formula & symmetry & case & method & remark & result \\
\hline
Sr2ZnF6 & I4/mmm & - & TPSS & - & computed smallest direct gap 6.167 eV \\
Sb₂Se₂S & R3m, no. 160 & - & vdW-DF-cx & doubtful: the gap is so narrow that the bands may be inverted & hole mass (harmonic mean over directions) 0.465 m_e \\
CoNi₇Si₂Ge₂ & Pm, no. 6 & at 15 GPa & DFT-r2SCAN & - & lattice constant a 4.882 Å; lattice constant b 3.654 Å; lattice constant c 6.987 Å; density 8.943 g/cm³; mean distance to the nearest neighbour 2.282 Å; shortest distance from Ge to its first shell of neighbours 2.296 Å \\
Li₂CdSi & Fm-3m, no. 225 & - & DFT (LDA) & - & bulk modulus 59 GPa \\